Computed values

| Formula | System | Theory | Remark | Harmonic wavenumber of the guest with the glass held still (highest mode) [cm-1] | Harmonic wavenumber of the guest with the glass held still (2nd highest mode) [cm-1] | Harmonic wavenumber of the guest with the glass held still (3rd highest mode) [cm-1] | Harmonic wavenumber of the guest with the glass held still (4th highest mode) [cm-1] | Harmonic wavenumber of the guest with the glass held still (5th highest mode) [cm-1] |
|---|---|---|---|---|---|---|---|---|
| a-SiO2 | one CO molecule, at one cell's bottleneck, in a ring of 9 Si and 9 O atoms, centred 2.25 Å from the nearest atom of the undisturbed glass, closest contact C to O 2.56 Å, at the transition state | r2SCAN+rVV10 | a learned potential made the glass | 2150 | 300 | 290 | 170 | 130 |
| porous methylated silica glass (SiCOH) containing two CH3 groups per three Si (modeled by Si27C18O45H54) | one Cl2 molecule, at one cell's bottleneck, centred 2.44 Å from the nearest atom of the undisturbed glass, closest contact Cl to H 2.81 Å, at the transition state | r2SCAN+rVV10 | the glass is a bond-switching model; for the intact gas, which may also react with the glass | 560 | 110 | 70 | 50 | 30 |